Computed values

Q: What does LAK give for ordered Ba1.5Sr1.5TaN3 (Pm, monoclinic) (remark: doubtful: it includes the strain energy of another functional's geometry)?
A: The energy of mixing from Sr3TaN3 and Ba3TaN3 in the Cmcm structure is 17.59 meV/atom.

Task: estimate the HSE06 result for BaSr2TaN3 (Amm2, orthorhombic).
Answer: energy of mixing from Sr3TaN3 and Ba3TaN3 in the Cmcm structure 21.94 meV/atom